Within rev-vdW-DF2, SiH3 adsorbed on Ru/Si-terminated CsCl-type RuSi(110) precovered with 16.5 Ru per nm² (0.97 nm² cell) (remark: this method missed its lab check on clean surfaces; the program warned about an electronic state) is found to have a formation energy (against SiH4(g) and H2(g)) of -2.19 eV and a change in adsorption energy from the clean surface (positive if weaker) of -0.85 eV.
Within r²SCAN + T-matrix and Boltzmann transport, N on O's site in monoclinic HfO2 (P21/c) (threefold O site, charge +4, 1 unpaired electron, N relaxed off the site, like an interstitial beside a vacancy, no free-carrier scattering, 1e20 defects/cm³, averaged over directions) (remark: this method missed its lab check on dopants that give free carriers; the defect's scattering is probably a little low; leaves out scattering by the defect's spin or reorientation; the host's anharmonic force constants fit less well than usual) is found to have a lattice thermal conductivity at 300 K (with only the defect's force-constant change) of 9.53 W/(m K).
Within r2SCAN, the Al-vacancy pair (Al_Y–V_O) in cubic Y₂O₃ (charge +1, C1 symmetry, atom: the defect's Al, with 4 O as neighbours) is found to have an on-site force constant (stiffest axis, with all other atoms held) of 19.4 eV/Å², an on-site force constant (middle axis, with all other atoms held) of 17.8 eV/Å² and an on-site force constant (softest axis, with all other atoms held) of 15.2 eV/Å².
Within r2SCAN, sulfur-doped 4H-SiC (P6_3mc) containing 1.3×10²¹ cm⁻³ of substitutional S_Si (2.78% of that sublattice) (ordered neutral dopants, h site next to 4 C, undoped-host r2SCAN lattice, site symmetry Cs, no SOC) (remark: not checked against measurements; another form is close in energy, and other methods may prefer it; the conduction band edge is ill-defined) is found to have a shift on doping of the lowest level into which the conduction band edge splits of -1.306 eV, a spectral weight of the lowest level into which the conduction band edge splits of 12 %, a shift on doping of the second-lowest level into which the conduction band edge splits of 0.004 eV, a spectral weight of the second-lowest level into which the conduction band edge splits of 64 %, a shift on doping of the third-lowest level into which the conduction band edge splits of 0.537 eV and a spectral weight of the third-lowest level into which the conduction band edge splits of 18 %.